Computed values

We ran r2SCAN on SrAg3Au [I4mm] and found that its ΔE_f is -0.3 eV atom⁻¹. When PrIr2Ge2 [P4/nmm] is calculated with r2SCAN, the rigidity modulus is 59.1 GPa, the E is 159 GPa, the Poisson ratio (ν) is 0.34, the ρ is 12.1 g/cc, the hydrostatic bulk modulus is 167 GPa and the universal anisotropy is 0.08. When Y₅MgPd₆ [Immm] is calculated with r2SCAN, the ΔE_f is -0.8 eV atom⁻¹. We ran r2SCAN+rVV10 on 121Sb Mössbauer spectroscopy of C₄H₉N₄Sb [P1̄] and found that its isomer shift at Sb nuclei (InSb standard) is -2.91 mm/s, its signed quadrupole coupling constant (QCC) of Sb is 19.61 mm/s, its electric field gradient V_zz at Sb is -44.7 ×10²¹ V/m² and its (V_xx − V_yy)/V_zz at the Sb site is 0.28.